tetragonal Y5Cu4Al [P4/mmm] by r2SCAN → elastic constant C33 111.8 GPa, elastic constant C44 40.07 GPa, Poisson's ratio (Hill average) 0.282, longitudinal speed of sound in a polycrystal 4.637 km/s, transverse speed of sound in a polycrystal 2.555 km/s, elastic Debye temperature 305.7 K
orthorhombic PbCuO2 [Cmmm] by HSE06 → lowest optical phonon at the zone centre (negative if imaginary) -93.76 cm⁻¹
Ta2MoO8 [Cmm2], +0.8% biaxial strain in the (100) plane by r2SCAN → volume 14.0 Å³/atom
hexagonal NiCo5Ge3 [P63/mcm], at 4 GPa by PBEsol → net moment 0.17 μB/atom
Fe4Pt3Ni [C2/m] by HSE06 → computed band gap 0.00 eV
monoclinic TiSiO4 [P21], on the lattice of SiGeO4 by B1WC → computed smallest direct gap 5.322 eV
rhombohedral Na3NO3Se [R3c] by MACE-MPA-0 (machine-learned potential) → volume 15.3 Å³/atom
monoclinic C4H10N4S2 [P21/c] by r²SCAN+D3(BJ) → energy of formation -0.12 eV/atom
monoclinic As4Se2S3 [C2/c], -2.4% uniaxial strain along [100] by r²SCAN+D3(BJ) → onset of strong absorption (10 per μm) 1.777 eV, reflectance at 589 nm 36.04 %, refractive index at 589 nm 3.769, refractive index at 193 nm 1.972, extinction coefficient at 193 nm 1.787
1T-HfSe2 [P-3m1] by r²SCAN+D3(BJ) → mean electron mass 0.49 m_e
orthorhombic TaCoRuAl5 [Pmm2] by r2SCAN → energy of formation -0.35 eV/atom
orthorhombic Na2H11PO8 [Pmn21], -1.5% uniaxial strain along [100] by CAM-B3LYP → computed smallest direct gap 10.44 eV
trigonal Ni2AuCuSn4 [P-31m] by PBEsol → volume 18.4 Å³/atom
tetragonal ordered CoGa0.8Al0.2 [P4/mmm] by PET-OMat-S (machine-learned potential) → bulk modulus 172 GPa
monoclinic Nb2MoAl7Co [Cm] by r2SCAN → density of states within about 0.4 eV of the Fermi level 0.399 states/eV per atom, shear modulus (Hill average) 80.24 GPa, Young's modulus (Hill average) 203.9 GPa, Poisson's ratio (Hill average) 0.270, longitudinal speed of sound in a polycrystal 6.939 km/s, transverse speed of sound in a polycrystal 3.893 km/s
tetragonal Hf2Co2Pt [P4/mbm] by r2SCAN → density 14.39 g/cm³, mean distance to the nearest neighbour 2.486 Å, lattice constant a 6.847 Å, lattice constant c 3.298 Å, mean distance from the Pt site to its 14 nearest neighbours 2.968 Å
trigonal MgCo2F6 [P-31m] by CHGNet 0.3.0 (machine-learned potential) (remark: doubtful: it relaxed to a cell whose proportions differ from the given one's by over 8%) → bulk modulus 60 GPa
tetragonal Ba6MgAu [I4/mmm] by r²SCAN+rVV10 → computed band gap 0.00 eV
monoclinic BaRuO3 [P21/m], on the lattice of SrRuO3 by LDA → computed band gap 0.66 eV
BaHfSb2O8 [C2/m], -1.5% biaxial strain in the (001) plane by PBEsol → mean electron mass 0.45 m_e
C10H14O4Pt [P-1], at 6 GPa by mBJ → computed band gap 2.48 eV
InAs [P63/mmc] by SCAN+rVV10 → density of states within about 0.2 eV of the Fermi level 0.356 states/eV per atom, mean Fermi velocity 7.513 10⁵ m/s
orthorhombic HfIr6Sn [Cmmm], Cmmm order by PBEsol → energy of formation -0.37 eV/atom
Y3Pt4As4 [Immm] by r2SCAN → density of states within about 0.4 eV of the Fermi level 0.335 states/eV per atom
Al4InGaP4As2 [Cm], +4.5% uniaxial strain along [001] by GFN1-xTB (tight binding) → volume 22.8 Å³/atom
tetragonal V4Mo3Ru [P4/mmm] by PET-OMat-S (machine-learned potential) → bulk modulus 224 GPa
hexagonal CsY2TlTe4 [P-6m2] by SG4 → static permittivity 15.9
alpha-WSnO4, +3.6% shear strain between [010] and [001] by r2SCAN → hole mass (harmonic mean over directions) 1.817 m_e, energy relative to the unstrained cell 3.704 meV/atom, shear stress 2.390 GPa
rhombohedral KNa2YCl6 [R3], +1.5% biaxial strain in the (0001) plane by PBEsol → volume 27.9 Å³/atom
rhombohedral BaPdAuGa [R3m] by HSE06 → energy of formation -0.70 eV/atom
TiS [P-6m2], +1.6% biaxial strain in the (11-20) plane by PBEsol+DMFT → largest lasting moment of a d shell in the paramagnet 0.016 μB, largest instantaneous moment of a d shell 1.581 μB, mass enhancement of the quasiparticles 1.200
trigonal Fe3Co4Mn3 [P3m1] by PBEsol → energy of formation -0.01 eV/atom